Crystal & Space group & System & Method & Isotropic HFCC of ⁷Li [MHz] & Axial component b of the ⁷Li hyperfine tensor (A∥ = A$_{iso}$ + 2b) [MHz] & ⁷Li quadrupolar coupling constant C$_{Q}$ [MHz] & N↑ − N↓ in the atom's Voronoi cell [electrons] \\
\hline
diamond cubic Si & Fd-3m & vacancy-Li pair (v$_{Si}$–Li$_{i}$), charge +1, spin 1, about C3v symmetry, nucleus: Li with 3 Si at 2.48 to 2.49 Å, part of the defect, 2.48 Å from the atom with the most spin & PBEsol on HSE06 geometries & 6.48 & -1.70 & -0.14 & 0.222 \\
wurtzite GaN & P6$_{3}$mc & In-Li pair (In$_{Ga}$–Li$_{Ga}$), charge -1, spin 1/2, about Cs symmetry, nucleus: Li with 4 N at 1.95 to 2.36 Å, part of the defect, 2.36 Å from the atom with the most spin & r2SCAN on HSE06 geometries & -7.86 & 2.31 & -0.38 & 0.016 \\